Simulation summary

fluorinated monoclinic HfO2(-111), with 18.3 F per nm², surface Hf atom (bonded to 4 F and 4 O; 2.2 Å below the adsorbate-free surface's top heavy atom; one of 2 alike) beside reacted HfI4 (split into HfI3 (on F) and I (on Hf)), coverage 0.76 per nm²; r2SCAN ΔSCF on r2SCAN+rVV10 geometries (remark: its lab check passed, but had no case like this; the surface is metastable, as it has a lower form; its calibration, in a metal, may not carry over; other products may be lower; less sure, as electrons probably drifted into a level that the hole pulls down; less sure for a transition metal in a compound); core-level Hf 4f7/2 binding energy (from the vacuum level of the adsorbate-free surface, calibrated to one measured line): 24.60 eV